[r2SCAN] Al2Ge2O7 in C2/c, (001) surface, 13.7 Å film: IP = 8.21 eV
[PBEsol] BaPdS2 (barium palladium sulfide), (110) surface slab, around 11 angstroms thick, outermost barium swapped out for strontium: IP = 3.79 eV
[LDA] ordered Ga0.2Al0.8N (110) in I4/m, 18.3-Å-thick slab: IP = 5.46 eV
[PBEsol] Rb2CuVS4 (rubidium copper vanadium sulfide) in Fddd, (010) face, 13.2-Å-thick slab: IP = 4.32 eV
[r²SCAN+rVV10] GeBi2S4 in R-3m, sheet, 2 layers: IP = 6.16 eV
[r2SCAN] CaAlSiH (11-20) in P3m1, 6.2-Å-thick slab: IP = 4.37 eV
[r2SCAN] MgV2O2F8, neutral F vacancy (site 2 of 3) in a sheet, 26-atom cell (remark: doubtful): IP = 6.68 eV
[rVV10] HfSn2S2Se4 in C2/m, freestanding sheet, 2 monolayers: IP = 5.98 eV
[TASK] HgZn2S3 (mercury zinc sulfide), (11-20) surface slab, approximately 8 Å thick, indexed in the ordered unit cell, with Se on the outermost S sites: IP = 6.07 eV
[HSE06] BaMgSnAs2 in Cmc21, (100) surface, 9.1 Å film: IP = 3.28 eV
[HISS+SOC] BaTiV2O8 in C2/m, (110) surface, 14.1 Å film: IP = 6.42 eV
[r2SCAN] RbScHgBr6 (rubidium scandium mercury bromide) in P312, (11-20) face, 3.5-Å-thick slab: IP = 7.09 eV